{"formula": "W impurity at the fcc Rh Σ9 (221)[1-10] symmetric tilt GB", "case": "GB solute coverage = 1.15 atoms nm⁻²", "xc": "RPBE", "remark": "the same calculation in r2SCAN missed its lab check", "most negative segregation energy among the sites, from the most stable site in bulk Rh (negative = attractive) [eV]": -0.15}
{"formula": "dissociation of gaseous CHF2CF2CHF2 into CHF2CF2 and CHF2", "case": "parent molecule: 1,1,2,2,3,3-hexafluoropropane", "xc": "CCSD(T)//ωB97X-D3(BJ)", "remark": "not checked against measurements", "dissociation energy at 0 K [eV]": 4.01}
{"formula": "bixbyite In2O3", "case": "Mn-on-In substitution, C2-symmetric In site, charge +2, 2 unpaired electrons, free-carrier scattering excluded, 1×10²⁰ defects cm⁻³", "xc": "HSE06 (partly with r²SCAN force constants) + T-matrix and Boltzmann transport", "remark": "the same calculation in r2SCAN missed its lab check on dopants that give free carriers; the defect's scattering is probably a little low; leaves out scattering by the defect's spin or reorientation", "lattice thermal conductivity at 300 K with defect scattering from force-constant changes only [W/mK]": 10.2}
{"formula": "Sb diffusion along the (10-11)[1-210] symmetric tilt grain boundary in hcp Ru", "xc": "GGA-PBEsol", "remark": "the same calculation in r2SCAN missed its lab check", "diffusion activation energy along [1-210], including any defect formation [eV]": 3.72, "diffusion activation energy along [10-1-2], including any defect formation [eV]": 4.45, "change in diffusion activation energy from bulk to boundary (direction of lowest activation energy) [eV]": -1.29, "difference between grain-boundary and bulk activation energies plus segregation energy (lowest-barrier direction) [eV]": -1.62}
{"formula": "theta-Al2O3", "sg": "C2/m", "case": "interstitial Au, in the lowest form on its migration path", "xc": "GGA-PBEsol", "remark": "a rival form or path lies close; not checked against measurements", "relaxation volume ΔV_rel of the +1 charge state, Fermi energy at the valence band edge [Å^3]": 20.0, "relaxation volume of the defect with charge +1, electron chemical potential at the CBM [Å^3]": 27.2}
{"formula": "amorphous GeSe", "case": "reaction Ge-Se + HCl → Ge-Cl + H-Se of one molecule with one Ge-Se bond, at one 2.55 Å bond picked for a low transition state, with the attacked Ge bonded to 2 Se, and the leaving Se to 2 Ge at an angle of 107° to the bond", "xc": "transition-state theory on r²SCAN+rVV10", "remark": "not checked against measurements; a learned potential made the glass; may be several orders of magnitude too high; the attacked bond doesn't fully break; no tunnelling or back reaction", "lg k at 25 °C (rate constant k in s⁻¹, reactant molecule already beside the bond)": 8.9, "reaction rate per bond at 25 °C in equilibrium with a gas reservoir at 1 bar (log10 of the value in s⁻¹)": 0.5}
{"formula": "amorphous Ga-Zn-O with Ga:Zn = 1:2", "case": "O atom (bonded to 1 Ga and 2 Zn; 3.33 Å from the defect) at an O vacancy holding one H (charge -1; as H on metal; the missing O was bonded to 4 Zn; nearest metals Zn at 1.8 Å, Zn at 1.8 Å, Zn at 2.0 Å, Zn at 2.2 Å and Ga at 3.1 Å)", "xc": "r2SCAN meta-GGA", "remark": "such values missed their lab check; a learned potential made the glass; it may ionize in a larger cell; metals trap two of the electrons, and in HSE06 such forms are almost never as stable as charge +1", "C_Q(¹⁷O) [MHz]": 3.03, "η (EFG)": 0.81}
{"formula": "first transition state in the aqueous cleavage of the B-N bond of B(NH2)2-NHB(NH2)2 (a cluster model of boron nitride) by HF2⁻", "case": "3 further explicit waters, etchant at 1 mol/L, associative path; at this point: B-F forms", "xc": "ωB97M-V/SMD//B3LYP-D4", "Wiberg bond index (WBI) for the B-N bond to the departing group": 1.02, "intrinsic atomic orbital (IAO) charge on the B center [e]": 0.78, "IAO charge on the leaving N [e]": -0.85, "Wiberg bond index of the forming B–F bond": 0.23}
{"formula": "CH3CHCHC(CH3)O* → CH3CCHC(CH3)O* + H* on Al/Cu-terminated θ-CuAl2(101)", "xc": "harmonic transition-state theory on optB88-vdW//rev-vdW-DF2", "remark": "the same calculation in rev-vdW-DF2 missed its lab check on barriers", "base-10 logarithm of the forward reaction rate constant in s⁻¹ at 200 °C": 3.8, "base-10 logarithm of the forward reaction rate constant in s⁻¹ at 300 °C": 5.5, "base-10 logarithm of the forward reaction rate constant in s⁻¹ at 400 °C": 6.7, "base-10 logarithm of the reactive sticking coefficient at 300 °C": 0.0}
{"formula": "cubic BN (F-43m) with S on 3.12% of the N sites (2.7×10²¹ cm⁻³)", "case": "periodic array of neutral dopants, at the undoped r2SCAN lattice, no spin-orbit coupling", "xc": "HSE06 on r²SCAN geometries", "remark": "not checked against measurements", "shift with doping of the lowest-lying state of the split conduction band minimum (CBM) [eV]": -0.408, "unfolded spectral weight of the lowest component of the split conduction band minimum [%]": 33, "ΔEC on doping, 2nd-lowest sublevel of the split edge [eV]": -0.303, "fraction of conduction-band-edge spectral weight in the second lowest of the split levels [%]": 66}
{"formula": "reaction Ni(dmap)2* → Ni(dmap)* + dmap* on Al/Ni-terminated NiAl(110) precovered with 1.8 CH3CH(CH2)CH3 per nm²", "case": "1.64 nm² cell, dmap: 1-dimethylamino-2-propoxide", "xc": "harmonic transition-state theory on optB88-vdW//rev-vdW-DF2", "remark": "the same calculation in rev-vdW-DF2 missed its lab check on clean surfaces' barriers; the path may rise further; only an estimate, as no saddle converged; may be too fast, as any rise to the separated fragments isn't counted; DFT didn't follow the whole path", "base-10 logarithm of the forward reaction rate constant in s⁻¹ at 200 °C": 10.2, "base-10 logarithm of the forward reaction rate constant in s⁻¹ at 300 °C": 10.7, "base-10 logarithm of the forward reaction rate constant in s⁻¹ at 400 °C": 11.1}
{"formula": "bare (-111)-oriented monoclinic ZrO2 surface", "case": "ordered monolayer of the thiol C7H8S (R-SH → RS* + H*, R = benzyl, H* on a surface anion)", "xc": "r²SCAN+rVV10 on rev-vdW-DF2 geometries", "remark": "not checked against measurements; a small difference, which magnifies errors; at one density or more, protons moved, so the layer isn't quite the equation's product", "differential reaction energy per molecule from 2.25 to 4.51 molecules/nm² (negative = favorable) [eV]": -1.1}
{"formula": "clean anatase TiO2(101) surface", "case": "ordered monolayer of the carboxylic acid C12H24O3 (R-COOH → RCOO* + H*, R = 11-hydroxyundecyl, H* on a surface anion), 5.17 molecules per square nanometre, with 2 in the computational cell", "xc": "r²SCAN+rVV10 on rev-vdW-DF2 geometries", "remark": "not checked against measurements", "monolayer formation energy per molecule from the uncoated substrate and the vapor (negative values favorable) [eV]": -2.36}
{"formula": "aminated m-HfO2(001) (3.8 μ-NH2 nm⁻², 3.8 μ-OH nm⁻²)", "case": "C atom (bonded to 3 H and N; one of 8 alike) of intact adsorbed Hf(NMe2)4, surface concentration Γ = 0.95 nm⁻²", "xc": "r²SCAN ΔSCF on r²SCAN+rVV10 geometries", "remark": "its lab check passed, but had no case like this; the surface is metastable, as it has a lower form; at best metastable, as a reacted form is lower", "C 1s BE (vs. E_vac of the adsorbate-free surface, one-point calibration to experiment) [eV]": 289.46}
{"formula": "otherwise adsorbate-free InSb(110) surface", "case": "reaction CH3* + H* → CH4(g) (recombinative desorption) at two top atoms that face each other across a trough (In-CH3 and Sb-H), lateral cell area of 1.80 nm²", "xc": "transition-state theory on HSE06-D3(BJ)//r²SCAN+rVV10", "remark": "r2SCAN+rVV10 missed its lab check on barriers", "log10 k (k in s⁻¹) at 300 °C": 4.2, "log10 k (k in s⁻¹) at 400 °C": 5.4, "log10 k (k in s⁻¹) at 500 °C": 6.3}
{"formula": "gaseous Ir(HCOO)Cl2", "xc": "ωB97M-V//ωB97X-D3(BJ)", "GS spin multiplicity": 3}
{"formula": "interstitial Ga near the interface of amorphous Al2O3 on amorphous InGa3Zn2O8", "case": "1.3 Å into the amorphous InGa3Zn2O8 from interface 1, bonded to 4 O at charge +3, bonded to 1 Ga + 3 O at charge +1", "xc": "HSE06 hybrid DFT", "remark": "one site in one model; shallow levels aren't counted; includes a wider rearrangement of the stack; the defect moves or rebonds away from this site", "equilibrium charge state over the entire bandgap of amorphous InGa3Zn2O8 [e]": 3}
{"formula": "bilayer of a-HfO2 on top of a-SiO2", "case": "Hf atom (bonded to 4 O at 1.95 to 2.09 Å and 2 F at 2.11 to 2.24 Å; bonded to the added F; 0.6 Å into the amorphous HfO2 from the interface) at an O vacancy with added 2 F (charge 0; 0.8 Å into the amorphous HfO2 from the interface) in a stack", "xc": "HSE06 ΔSCF", "remark": "atoms' shifts narrowly missed their lab check; one small model of the interface; includes a wider rearrangement of the stack; the frozen core made Hf's shifts 21% too large in test molecules", "ΔEB(Hf 4f) referenced to the average line position inside the a-HfO2 layer without the defect [eV]": 0.63}
{"formula": "diffusion of the O self-interstitial along the Σ5 (310)[001] symmetric tilt grain boundary in rock-salt MgO", "case": "q = -2", "xc": "r2SCAN meta-GGA", "remark": "this method missed its lab check; no finite-size charge correction", "diffusion barrier along [001] [eV]": 0.40, "diffusion barrier along [1-30] [eV]": 2.79, "excess migration barrier over bulk for the easiest direction [eV]": 0.06}
{"formula": "gas-phase dissociation MnCp(OH) → MnCp + OH", "xc": "CCSD(T)//ωB97X-D3(BJ)", "remark": "not checked against measurements", "dissociation energy at 0 K [eV]": 4.21}
{"formula": "erbium-doped ZrO2 in the polar Pca2_1 phase, Er on 6.25% of cation sites with compensating V_O on 1.56% of O sites", "case": "(111) epitaxial film, -2% biaxial strain, alloy modeled by one Zr30Er2O63 SQS, polarization reversal of 32 formula units along the lowest path found without constraints", "xc": "GGA-PBEsol", "remark": "not checked against measurements", "energy barrier to polarisation reversal, ΔEb [meV per formula unit]": 21.9}
{"formula": "clean (10-10) surface of AlN", "case": "F atom (bonded to Al of the surface; one of 2 alike) of reacted XeF2 (split into Xe (on Al) and 2 × F (on Al)), surface concentration Γ = 1.08 nm⁻²", "xc": "HSE06 ΔSCF on r²SCAN+rVV10 geometries", "remark": "its lab check passed, but had no case like this; other products may be lower", "F 1s BE (vs. E_vac of the adsorbate-free surface, one-point calibration to experiment) [eV]": 689.07}
{"formula": "TiAl3", "sg": "I4/mmm", "case": "D022 structure, in shear on (001) along [110], other stresses relaxed", "xc": "RPBE", "remark": "the same calculation in r2SCAN missed its lab check; in r2SCAN an instability sets in before the peak", "ideal shear strength (first maximum of the true stress) [GPa]": 14.2}
{"formula": "non-crystalline InGaZnO4 carrying 6.9 OH per nm² of surface", "case": "Hf atom (in C6H16HfN2; bonded to 2 N, and to 3 O of the surface) of the adsorbed product of the step O-H* + O-Hf(NEtMe)3* → (O)2Hf(NEtMe)2* + HNEtMe (earlier: Hf(NEtMe)4 binds at O-H and loses NEtMe as HNEtMe), surface concentration Γ = 0.86 nm⁻²", "xc": "r²SCAN ΔSCF on r²SCAN+rVV10 geometries", "remark": "not checked against measurements; one small patch, and a learned potential made the glass; the surface is metastable, as it has a lower form; the product may have lower forms; less sure for a transition metal in a compound", "chemical shift of the Hf 4f7/2 binding energy relative to hafnium bonded to 4 nitrogen atoms in gaseous tetrakis(ethylmethylamido)hafnium [eV]": 0.54, "initial-state contribution to the Hf 4f7/2 core-level shift relative to Hf bonded to 4 N in gaseous Hf(NEtMe)4 [eV]": 1.21, "ΔBE_FS of Hf 4f7/2 relative to Hf bonded to 4 N in gaseous Hf(NEtMe)4 [eV]": -0.67}
{"formula": "interstitial H near the interface of SiO2 on Si0.5Ge0.5(001) strained to Si", "case": "5.4 Å into the amorphous SiO2 from interface 1, bonded to 1 O at charge +1, bonded to 1 Si at charge -1", "xc": "HSE06 hybrid DFT", "remark": "one site in one model; its depth differs with its charge; this method missed its lab check", "effective U for charge state 0 [eV]": -1.05}
{"formula": "upper-layer-shifted HfSSe/HfSe2 bilayer, 1/6 of the long diagonal from AbC CaB, with HfSSe on top ordered Se-Hf-S from the bottom", "case": "site labels read bottom to top with capitals for anions, layers strained to one common lattice, AbC AbC stacking at 1/3", "xc": "r²SCAN+rVV10", "remark": "not checked against measurements", "stacking energy relative to AbC AbC [meV per unit cell]": 51.94, "distance from the top atomic plane of the lower layer to the bottom atomic plane of the upper layer [Å]": 3.484, "electrostatic potential of the top vacuum region relative to the bottom one [mV]": 72.1}
{"formula": "zinc-blende ZnSe", "sg": "F-43m", "case": "Mn on Zn's site, in its lowest form at each charge", "xc": "r2SCAN meta-GGA", "remark": "not checked against measurements", "elastic dipole P at charge 0, with Pij = P δij (positive for expansion of the host) [eV]": 2.0}
{"formula": "amorphous In-Zn oxide (In:Zn = 1:3)", "case": "In atom (bonded to 5 O; 3.63 Å from the defect) at an O vacancy holding two H (charge +2; as one H on metal and a hydroxyl; the missing O was bonded to 3 In and 1 Zn; nearest metals Zn at 1.7 Å, In at 2.0 Å, In at 2.6 Å, In at 3.0 Å and In at 3.6 Å)", "xc": "r2SCAN meta-GGA", "remark": "not checked against measurements; a learned potential made the glass; without the cell's charged background, about 0.2 eV higher per unit of positive charge; with the core hole its sign may differ", "initial-state In 1s core-level shift (CLS) from the mean In binding energy in the defect-free film [eV]": -0.06, "initial-state In 1s core-level shift (CLS) from the same atom's binding energy in the pristine structure [eV]": -0.06}
{"formula": "gas-phase reaction Ru(C2H5)Cp(CO)2 + SiCl(OSiH3)3 → RuCpCl(CO)2 + Si(OSiH3)3(CH2CH3)", "case": "second reactant: a molecular model of a chloride; surface modeled: silica", "xc": "transition-state theory with Eckart tunneling on PW6B95-D3(BJ)//ωB97X-D3(BJ)", "remark": "not checked against measurements", "log10(k∞/cm³ molecule⁻¹ s⁻¹) at 100 °C": -40.0, "log10(k∞/cm³ molecule⁻¹ s⁻¹) at 200 °C": -35.2, "log10(k∞/cm³ molecule⁻¹ s⁻¹) at 300 °C": -32.1, "log10(k∞/cm³ molecule⁻¹ s⁻¹) at 400 °C": -29.8}
{"formula": "reaction SiH3CH3* → CH3* + SiH3* on Si-terminated NbSi2(10-12) precovered with 7.8 CH3 per nm²", "case": "lateral cell area: 1.53 nm²", "xc": "optB88-vdW//rev-vdW-DF2", "remark": "not checked against measurements; the surface itself rearranges; the layer rearranges into a higher form than its reference, and a lower one may exist; may include a further rebuilding of the surface", "energy of reaction with all species adsorbed separately [eV]": 0.66}
{"formula": "the third transition state in the aqueous cleavage of the Ge-Ge bond of Ge(GeH3)(OH)2-GeH3 (a cluster model of germanium) by HF", "case": "4 further explicit waters, etchant at 1 mol/L, associative path; at this point: H transfer", "xc": "B3LYP-D4/C-PCM", "Ge–Ge_LG distance (LG: leaving group) [Å]": 4.528, "imag. freq. (abs. value) [cm⁻¹]": 845}
{"formula": "ZrHfO4", "sg": "Pc", "case": "oxygen divacancy, first O site with 2 Hf and 1 Zr neighbours (average 2.11 Å), second O site with 2 Hf and 2 Zr neighbours (average 2.19 Å), total moment 0 μB in the +2 charge state and 1 μB in the +1 state", "xc": "HSE06 hybrid DFT", "remark": "such values missed their lab check", "reorganisation energy λ for q = +2, starting at the q = +1 equilibrium geometry [eV]": 1.19, "Huang-Rhys parameter for charge state +2, from the relaxed geometry of charge state +1": 41, "accepting-mode phonon energy ħΩ for charge state +2, along the +2/+1 configuration coordinate [meV]": 24, "reorganisation energy λ for q = +1, starting at the q = +2 equilibrium geometry [eV]": 1.19, "Huang-Rhys parameter for charge state +1, from the relaxed geometry of charge state +2": 41, "accepting-mode phonon energy ħΩ for charge state +1, along the +2/+1 configuration coordinate [meV]": 24}